Computed values

1. molybdenum–iridium interface formed by joining the bcc Mo(110) and fcc Ir(111) surfaces, stacking from bottom to top, 11:12 coincidence cell, strain ≤ 1.8%, close-packed rows rotated by 13° from one crystal to the next: r2SCAN (remark: an idealized interface) interfacial separation between the underlying Mo and the overlying Ir 2.29 Å, min. interfacial d(Mo-Ir) (bottom Mo to top Ir) 2.48 Å
2. the Mo-terminated A15 Mo3Si(001) / 7 atomic planes of N-terminated rock-salt TiN(111) / Mo-terminated A15 Mo3Si(001) junction, listed from the bottom up, matched at 3:10:3 surface cells, strained by up to 3.9%, close-packed rows parallel: r2SCAN (remark: an idealized interface; a lower structure may exist) interlayer distance between TiN and the upper Mo₃Si 1.26 Å, minimum N-Si distance at the interface between the TiN and the upper Mo₃Si 1.79 Å, minimum N-Mo distance at the interface between the TiN and the upper Mo₃Si 1.94 Å, minimum Ti-Si distance at the interface between the TiN and the upper Mo₃Si 2.74 Å, minimum Ti-Mo distance at the interface between the TiN and the upper Mo₃Si 2.78 Å
3. the bcc Mo(110) / 11 atomic planes of Ta-terminated rock-salt TaN(111) / bcc Mo(110) junction, listed from the bottom up, matched at 6:5:6 surface cells, strained by up to 0.9%, each crystal's close-packed rows turned from the last one's by 19° then 19°: r2SCAN (remark: an idealized interface) upper-interface interlayer spacing, TaN–Mo 2.39 Å, nearest-neighbour N–Mo spacing (minimum) between the TaN and the overlying Mo 3.75 Å, nearest-neighbour Ta–Mo spacing (minimum) between the TaN and the overlying Mo 2.63 Å
4. fcc iridium (111) junction with a 4-atomic-plane hcp rhenium (0001) liner, bottom layer first, strain ≤ 1%, close-packed directions parallel, both leads aligned: r2SCAN (remark: an idealized interface) interfacial separation between Re and the overlying Ir 2.16 Å, smallest Re–Ir nearest-neighbour separation across the upper Re/Ir interface 2.68 Å
5. fcc copper (111) junction with a 2-atomic-plane hcp ruthenium (0001) liner, layers given from bottom to top, coincidence supercell of 13:12:13 surface cells, strain ≤ 1.8%, close-packed directions rotated by 16° then 16° from one crystal to the next, both leads in the same orientation: r2SCAN (remark: an idealized interface) interfacial separation between Ru and the underlying Cu 2.29 Å, Cu–Ru distance of closest approach between the Ru interlayer and the Cu beneath it 2.47 Å
6. fcc Rh(111)/TiN(001)/fcc Rh(111) junction with 6 atomic layers of rock-salt TiN, written from the bottom layer up, lattice-matched with 16:11:16 surface cells, strains up to 1.6%, close-packed rows misoriented by 4° at the lower interface and 4° at the upper, upper lead a twin of the lower: r2SCAN (remark: an idealized interface) d_int (lower Rh to TiN) 2.33 Å, shortest Rh–N interatomic distance at the lower Rh/TiN interface 2.13 Å, shortest Rh–Ti interatomic distance at the lower Rh/TiN interface 2.41 Å
7. fcc Cu(111)/N-terminated NaCl-type TiN(111) (3 atomic layers)/fcc Cu(111) stack, layers given from bottom to top, coincidence supercell of 13:9:13 surface cells, strain ≤ 1%, close-packed directions rotated by 14° then 14° from one crystal to the next, both leads in the same orientation: r2SCAN (remark: an idealized interface) upper-interface interlayer spacing, TiN–Cu 1.60 Å, nearest-neighbour N–Cu spacing (minimum) between the TiN and the overlying Cu 1.86 Å, nearest-neighbour Ti–Cu spacing (minimum) between the TiN and the overlying Cu 2.72 Å
8. the hcp Ru(0001) / Mo-terminated A15 Mo3Al(001) junction, listed from the bottom up, matched at 15:4 surface cells, strained by up to 1.7%, each crystal's close-packed rows turned from the last one's by 14°: r2SCAN (remark: an idealized interface; a lower structure may exist) d_int between the lower Ru and the upper Mo₃Al 0.20 Å, d_min(Ru–Al) across the lower Ru/upper Mo₃Al interface 2.42 Å, d_min(Ru–Mo) across the lower Ru/upper Mo₃Al interface 2.48 Å